Calculated properties

crystal  symmetry  case  functional  remark  result
Mg5PbGe6O18  P1  intermediate pair configuration  Hartree-Fock  doubtful: it includes the strain energy of another functional's geometry  pair binding energy (negative = bound) -2.065 eV
MgSnAt4  -  neutral Sn vacancy in a sheet, 36-atom cell  r2SCAN+rVV10  -  work function Φ 5.6 eV
ordered Ba0.5Ca0.5N2  C2  neutral V(Ca) center, 24-atom host supercell, chemical potentials taken from the elemental phases  r2SCAN+SOC  doubtful: it includes the strain energy of another functional's geometry  energy of formation 3.0 eV
ReB2-type RuB2  P63/mmc  (10-10) surface, 7.5 Å film  DFT-r2SCAN  -  mean nearest-neighbour distance 1.903 Å; film thickness (nucleus to nucleus) 5.642 Å; minimum atomic pair distance r_min 1.738 Å